AlV2C MAX phase by DFT-r2SCAN => width of the hyperbolic range of photon energy 0.00 eV, chroma C* 5, lightness L* 73, redness a* -3, yellowness b* -4, least plasma energy over polarisations 2.21 eV
Zr5C4 (#166) by DFT-r2SCAN => width of the hyperbolic range of photon energy 0.00 eV, chroma C* 8, lightness L* 72, redness a* 5, yellowness b* -5.7, least plasma energy over polarisations 2.00 eV
Al13Pd2 (#87) by DFT-r2SCAN => width of the hyperbolic range of photon energy 0.00 eV, chroma C* 1, lightness L* 92, redness a* 0.00, yellowness b* 1, least plasma energy over polarisations 6.16 eV
RhFe6Si (#123) by DFT-r2SCAN => width of the hyperbolic range of photon energy 0.00 eV, chroma C* 5, lightness L* 81, redness a* 1, yellowness b* 5, least plasma energy over polarisations 4.93 eV
Mo3Co2N (P4132) by DFT-r2SCAN => width of the hyperbolic range of photon energy 0.00 eV, chroma C* 2, lightness L* 83, redness a* 0.00, yellowness b* 2, least plasma energy over polarisations 1.71 eV
Bi3BaO6 (#148) by r²SCAN+rVV10 => width of the hyperbolic range of photon energy 0.78 eV, chroma C* 2, lightness L* 48, redness a* 1, yellowness b* -2, share of sunlight that a flat surface absorbs 79 %
Nb5TiC5 (#12) by DFT-r2SCAN => width of the hyperbolic range of photon energy 0.00 eV, chroma C* 5, lightness L* 77, redness a* -2, yellowness b* 5, least plasma energy over polarisations 3.14 eV
CaNiRuB2 (Fdd2) by DFT-r2SCAN => width of the hyperbolic range of photon energy 0.00 eV, chroma C* 2, lightness L* 76, redness a* -1, yellowness b* 2, least plasma energy over polarisations 2.03 eV
Fe3Sc2Si (#194) by DFT-r2SCAN => width of the hyperbolic range of photon energy 0.00 eV, chroma C* 2, lightness L* 80, redness a* -1, yellowness b* 2, share of sunlight that a flat surface absorbs 41 %
Zn6Sr2Si3 (#189) by DFT-r2SCAN => width of the hyperbolic range of photon energy 0.08 eV, chroma C* 5, lightness L* 77, redness a* 1, yellowness b* -5, least plasma energy over polarisations 2.07 eV
BiPd2Ca2 (#43) by DFT-r2SCAN => width of the hyperbolic range of photon energy 0.00 eV, chroma C* 9, lightness L* 76, redness a* -2, yellowness b* 9, least plasma energy over polarisations 2.40 eV
Sr5Ge2Bi (#140) by DFT-r2SCAN => width of the hyperbolic range of photon energy 0.00 eV, chroma C* 4, lightness L* 73, redness a* -4, yellowness b* 0.0, share of sunlight that a flat surface absorbs 60 %
Zr4Zn2O (C2/m) by DFT-r2SCAN => width of the hyperbolic range of photon energy 0.00 eV, chroma C* 4, lightness L* 77, redness a* -1, yellowness b* 4, least plasma energy over polarisations 2.44 eV
Heusler InAu2Er by DFT-r2SCAN => width of the hyperbolic range of photon energy 0.00 eV, chroma C* 17, lightness L* 90, redness a* -4, yellowness b* 16, least plasma energy over polarisations 6.61 eV
ZrTi2Bi (P42/mmc) by r²SCAN+rVV10 => width of the hyperbolic range of photon energy 0.00 eV, chroma C* 5, lightness L* 77.2, redness a* 2, yellowness b* 5, least plasma energy over polarisations 2.35 eV
CuTiGeAs (#129) by DFT-r2SCAN => width of the hyperbolic range of photon energy 0.00 eV, chroma C* 1, lightness L* 76, redness a* 0.00, yellowness b* -1, least plasma energy over polarisations 1.80 eV
Al10Ru2Pr (#63) by DFT-r2SCAN => width of the hyperbolic range of photon energy 0.00 eV, chroma C* 2, lightness L* 81, redness a* 0.00, yellowness b* 2, least plasma energy over polarisations 2.07 eV
Th3Y (#12) by r²SCAN+rVV10 => width of the hyperbolic range of photon energy 0.00 eV, chroma C* 2, lightness L* 89, redness a* 0.00, yellowness b* -2, least plasma energy over polarisations 4.77 eV
MoTaTi (#107) by r²SCAN+rVV10 => width of the hyperbolic range of photon energy 0.00 eV, chroma C* 1, lightness L* 79, redness a* 0.00, yellowness b* 1, least plasma energy over polarisations 3.82 eV
HgAuPd2 (#225) by DFT-r2SCAN => width of the hyperbolic range of photon energy 0.00 eV, chroma C* 6.8, lightness L* 81, redness a* -1, yellowness b* 7, least plasma energy over polarisations 5.82 eV
TaZrC2 (#166) by DFT-r2SCAN => width of the hyperbolic range of photon energy 0.00 eV, chroma C* 11, lightness L* 58, redness a* 5, yellowness b* -10, least plasma energy over polarisations 6.08 eV
Ca2Ni7 (R-3m) by DFT-r2SCAN => width of the hyperbolic range of photon energy 0.00 eV, chroma C* 5, lightness L* 81.4, redness a* 0.00, yellowness b* 5, least plasma energy over polarisations 2.37 eV
Hf9Mo4Fe (P63/mmc) by DFT-r2SCAN => width of the hyperbolic range of photon energy 0.00 eV, chroma C* 1, lightness L* 80.1, redness a* 1, yellowness b* 1, least plasma energy over polarisations 1.82 eV
W4Ti (#166) by DFT-r2SCAN => width of the hyperbolic range of photon energy 0.00 eV, chroma C* 2, lightness L* 79.8, redness a* 1, yellowness b* 2, least plasma energy over polarisations 4.59 eV
Ga2Cu3Ca (#191) by DFT-r2SCAN => width of the hyperbolic range of photon energy 0.00 eV, chroma C* 2, lightness L* 79.5, redness a* 2, yellowness b* 0.0, least plasma energy over polarisations 5.03 eV
Sc2HfSe4 (Cmmm) by DFT-r2SCAN => width of the hyperbolic range of photon energy 0.00 eV, chroma C* 19, lightness L* 49.4, redness a* -8, yellowness b* -18, least plasma energy over polarisations 3.64 eV
Ni3YSi2 (#12) by DFT-r2SCAN => width of the hyperbolic range of photon energy 0.00 eV, chroma C* 8, lightness L* 77, redness a* 1, yellowness b* 8, least plasma energy over polarisations 2.45 eV
Bi3Np (#221) by DFT-r2SCAN => width of the hyperbolic range of photon energy 0.00 eV, chroma C* 2, lightness L* 85, redness a* -1, yellowness b* 2, least plasma energy over polarisations 5.59 eV
Al4FeMn (#123) by DFT-r2SCAN => width of the hyperbolic range of photon energy 0.16 eV, chroma C* 4, lightness L* 76, redness a* -2, yellowness b* -3, least plasma energy over polarisations 0.43 eV
Ta5Sb4 (#87) by r²SCAN+rVV10 => width of the hyperbolic range of photon energy 0.00 eV, chroma C* 4, lightness L* 75, redness a* 1, yellowness b* 4, least plasma energy over polarisations 2.77 eV
AlCo4Fe (#12) by DFT-r2SCAN => width of the hyperbolic range of photon energy 0.00 eV, chroma C* 5, lightness L* 78, redness a* 4, yellowness b* 3, least plasma energy over polarisations 5.65 eV
Nb5Si4 (#92) by DFT-r2SCAN => width of the hyperbolic range of photon energy 0.00 eV, chroma C* 4, lightness L* 75, redness a* 1, yellowness b* 4, least plasma energy over polarisations 2.12 eV